First-principles data

| Formula | Symmetry | Functional | Remark | Energy of mixing from Ba2H3NSe6 and Sr2H3NSe6 in the P-62m structure [meV/atom] |
|---|---|---|---|---|
| hexagonal ordered Ba0.5Sr1.5H3NSe6 | P-6, no. 174 | PBE+D3(BJ) | doubtful: it includes the strain energy of another functional's geometry | 2.156 |
| hexagonal SrBaH3NSe6 | P-62c, no. 190 | LAK | doubtful: it includes the strain energy of another functional's geometry | 6.251 |